Computed values

According to DFT-PBEsol, Os2CrFeSb6As2 in Cm has a density ρ of 9.600 g/cc, a ⟨d_NN⟩ of 2.514 angstrom, an a of 11.53 angstrom, a unit-cell edge length b of 6.279 angstrom, a cell parameter along the c axis of 8.624 angstrom and a conventional-cell β of 130.7 degrees.

At the DFT-PBEsol level, HfTa3O8 (hafnium tantalum oxide) in I4/mmm shows a density ρ of 11.47 g/cc, a ⟨d_NN⟩ of 2.146 angstrom, an a of 4.977 angstrom, a cell parameter along the c axis of 9.926 angstrom and a mean Ta–neighbor distance (4 nearest neighbors) of 2.146 angstrom.

At the DFT-r2SCAN level, Y3Lu2AlO9 (yttrium lutetium aluminum oxide) in P31m shows a density ρ of 6.725 g/cc, a ⟨d_NN⟩ of 2.059 angstrom, an a of 6.123 angstrom, a cell parameter along the c axis of 5.989 angstrom, a mean Lu–neighbor distance (4 nearest neighbors) of 2.248 angstrom and a mean Al–neighbor distance (4 nearest neighbors) of 1.780 angstrom.

At the DFT-PBE level, Te2MoO9 in P-3m1 shows a density ρ of 5.009 g/cc, a ⟨d_NN⟩ of 1.896 angstrom, an a of 5.370 angstrom, a cell parameter along the c axis of 6.572 angstrom and a mean Te–neighbor distance (6 nearest neighbors) of 1.900 angstrom.

At the DFT-PBEsol level, Y2ScTl9 in P-3m1 shows a density ρ of 11.37 g/cc, a ⟨d_NN⟩ of 3.236 angstrom, an a of 6.612 angstrom, a cell parameter along the c axis of 7.959 angstrom and a mean Y–neighbor distance (12 nearest neighbors) of 3.299 angstrom.

At the DFT-r2SCAN level, KNa3Ag8S6 in Cm shows a density ρ of 5.123 g/cc, a ⟨d_NN⟩ of 2.611 angstrom, an a of 16.96 angstrom, a unit-cell edge length b of 4.183 angstrom, a cell parameter along the c axis of 11.22 angstrom and a conventional-cell β of 108.6 degrees.

According to DFT (LDA), Hf3W3Mo2N8 (hafnium tungsten molybdenum nitride) in Pm has a density ρ of 13.98 g/cc, a ⟨d_NN⟩ of 2.166 angstrom, an a of 5.029 angstrom, a unit-cell edge length b of 5.666 angstrom, a cell parameter along the c axis of 5.798 angstrom and a conventional-cell β of 90.03 degrees.

According to DFT-r2SCAN, Y4AsPSe3 in P-6m2 has a density ρ of 4.679 g/cc, a ⟨d_NN⟩ of 2.820 angstrom, an a of 8.569 angstrom, a cell parameter along the c axis of 3.898 angstrom, a mean As–neighbor distance (6 nearest neighbors) of 3.247 angstrom and a mean P–neighbor distance (6 nearest neighbors) of 3.053 angstrom.

At the DFT-r2SCAN level, BaSrZnWO6 in F-43m shows a density ρ of 7.248 g/cc, a ⟨d_NN⟩ of 2.129 angstrom, an a of 8.054 angstrom, a mean Sr–neighbor distance (12 nearest neighbors) of 2.849 angstrom and a mean Ba–neighbor distance (12 nearest neighbors) of 2.849 angstrom.

At the DFT-PBEsol level, Li3Ga2AlS3O3 in P1 shows a density ρ of 3.553 g/cc, a ⟨d_NN⟩ of 2.012 angstrom, an a of 5.350 angstrom, a unit-cell edge length b of 5.764 angstrom, a cell parameter along the c axis of 5.859 angstrom and a mean O–neighbor distance (6 nearest neighbors) of 2.168 angstrom.

According to DFT-r2SCAN, K2BiPb3 in R-3m has a density ρ of 7.072 g/cc, a ⟨d_NN⟩ of 3.504 angstrom, an a of 6.584 angstrom, a cell parameter along the c axis of 17.05 angstrom, a mean Bi–neighbor distance (6 nearest neighbors) of 3.419 angstrom and a mean Pb–neighbor distance (6 nearest neighbors) of 3.334 angstrom.

According to DFT-PBEsol, ZnCdSeTe in Cm has a density ρ of 5.713 g/cc, a ⟨d_NN⟩ of 2.552 angstrom, an a of 7.411 angstrom, a unit-cell edge length b of 12.85 angstrom, a cell parameter along the c axis of 7.040 angstrom and a conventional-cell β of 90.04 degrees.

According to DFT-PBE, SrCaHgSn in I-4m2 has a density ρ of 6.011 g/cc, a ⟨d_NN⟩ of 3.423 angstrom, a mean Sr–neighbor distance (8 nearest neighbors) of 3.423 angstrom and a mean Ca–neighbor distance (8 nearest neighbors) of 3.423 angstrom.

According to DFT-PBE, Y2Sc3AlIn2N8 in Pmm2 has a density ρ of 5.712 g/cc, a ⟨d_NN⟩ of 2.257 angstrom, an a of 3.246 angstrom, a unit-cell edge length b of 4.682 angstrom, a cell parameter along the c axis of 13.03 angstrom and a mean In–neighbor distance (6 nearest neighbors) of 2.367 angstrom.

According to DFT-PBE, TiGe2O6 in C2 has a density ρ of 3.332 g/cc, a ⟨d_NN⟩ of 1.766 angstrom, an a of 9.639 angstrom, a unit-cell edge length b of 5.097 angstrom, a cell parameter along the c axis of 5.867 angstrom and a conventional-cell β of 91.50 degrees.

According to DFT-PBEsol, ScInAlGaO6 in Cm has a density ρ of 4.956 g/cc, a ⟨d_NN⟩ of 1.867 angstrom, an a of 12.85 angstrom, a unit-cell edge length b of 3.169 angstrom, a cell parameter along the c axis of 5.927 angstrom and a conventional-cell β of 101.9 degrees.